Calculations on electrons in the conduction band of triclinic VLa₂LiO₆ (P1̄) with HSE06+SOC (remark: The electrons are so heavy that they may hop rather than move in bands, which the calculation assumes) yield a (S²σ/τ)_max at T = 300 K of 5.6 ×10¹⁰ W/(m K² s), a (S²σ/τ)_max at T = 600 K of 5.3 ×10¹⁰ W/(m K² s) and a (S²σ/τ)_max at T = 900 K of 4.5 ×10¹⁰ W/(m K² s).

With r²SCAN, we obtain for tetragonal ZnBa₃ON₂ (P4/mmm) a maximum phonon wavenumber of 726 cm^-1, an ωLO,max at Γ of 719 cm^-1, a ⟨ωph⟩ of 195 cm^-1, a θD (from mean phonon frequency) of 375 K, a maximum phonon gap of 203 cm^-1 and a zero-point energy of 36.4 meV atom⁻¹.

With r²SCAN, we obtain for monoclinic InPd₂Sr₂ (C2/c) (300 K) a median free path of the heat carriers of 15 nm, a median velocity of the phonons responsible for heat conduction of 1.7 km s⁻¹ and a median τ of heat-carrying phonons of 7.8 ps.

Calculations on free holes in rhombohedral ordered Hg₀.₅Cd₀.₅S (R3m) with HSE06+SOC yield a thermoelectric power (TEP) at 600 K with doping of 1e+18 per cubic centimetre of 661 μV/K, a thermoelectric power (TEP) at 600 K with doping of 1e+19 per cubic centimetre of 463 μV/K, a thermoelectric power (TEP) at 600 K with doping of 1e+20 per cubic centimetre of 270 μV/K and a thermoelectric power (TEP) at 600 K with doping of 1e+21 per cubic centimetre of 106 μV/K.

Calculations on Ba3NiSb2O9 (P63/mmc) with r²SCAN+U (remark: without LO-TO splitting) yield a highest optical phonon frequency at Γ of 761 cm^-1.

Calculations on triclinic FeTi₃Sn₂P₆O₂₄ (P1) with r²SCAN+U and HSE06 yield a vibrational frequency with the highest IR intensity of 987 cm^-1, an intensity of the strongest IR band of 3410 km/mol, a total infrared absorption intensity of 48550 km/mol and a maximum polar LO phonon wavenumber of 1258 cm^-1.

With HSE06+SOC, we obtain for electrons in the conduction band of monoclinic WO₅Se (Cc) a thermoelectric power (TEP) at 600 K with doping of 1e+18 per cubic centimetre of -796 μV/K, a thermoelectric power (TEP) at 600 K with doping of 1e+19 per cubic centimetre of -597 μV/K, a thermoelectric power (TEP) at 600 K with doping of 1e+20 per cubic centimetre of -398 μV/K and a thermoelectric power (TEP) at 600 K with doping of 1e+21 per cubic centimetre of -195 μV/K.

With r²SCAN, we obtain for monoclinic niobium(IV) oxide (NbO₂) (P2₁/c) a mean vibrational wavenumber of the Nb sublattice of 232 cm^-1 and a mean vibrational wavenumber of the O sublattice of 441 cm^-1.

With r²SCAN+SOC, we obtain for monoclinic Pt₂BaS₄ (P2₁/m) (remark: The undoped crystal's own electrons and holes change the coefficient by 10 μV/K or more up to 10¹⁸ per cm³ at 900 K, and the second set's often at heavier doping and lower temperature too. Those values hang on the gap, and on giving electrons and holes the same relaxation time. r2SCAN usually makes a gap too narrow. HSE06 gives these bands a gap of 2.12 eV) an intrinsic carrier concentration ni at T = 900 K of 6.4e+16 cm^-3.

Calculations on rhombohedral ZrMg₂BiO₆ (R3) with r²SCAN and HSE06 yield a longitudinal e_max of 0.70 C m⁻², a longitudinal d_max of 2.6 pC/N, a max. piezo charge constant d (shear mode) of 6.9 pC/N, an absolute value of the hydrostatic piezoelectric modulus dh of 5.4 pC/N, a max. longitudinal piezo voltage constant g of 14.2 mV m/N and a square of the maximum thickness-mode electromechanical coupling factor of 1.3 %.

With HSE06+SOC, we obtain for electrons in the conduction band of monoclinic Sr₆TeSe₃S₂ (C2/m) a thermoelectric power (TEP) at 300 K with doping of 1e+18 per cubic centimetre of -484 μV/K, a thermoelectric power (TEP) at 300 K with doping of 1e+19 per cubic centimetre of -289 μV/K, a thermoelectric power (TEP) at 300 K with doping of 1e+20 per cubic centimetre of -119 μV/K and a thermoelectric power (TEP) at 300 K with doping of 1e+21 per cubic centimetre of -25 μV/K.

With r²SCAN+SOC, we obtain for Sr2AuSb (Fm-3m) (remark: The undoped crystal's own electrons and holes change the coefficient by 10 μV/K or more up to 10¹⁸ per cm³ at 600 K and up to 10¹⁹ at 900 K, and the second set's often at heavier doping and lower temperature too. Those values hang on the gap, and on giving electrons and holes the same relaxation time. r2SCAN usually makes a gap too narrow. HSE06 gives these bands a gap of 0.70 eV) an intrinsic Seebeck coefficient at 600 K with DOS scattering of 142 μV/K and an intrinsic Seebeck coefficient at 900 K with DOS scattering of 165 μV/K.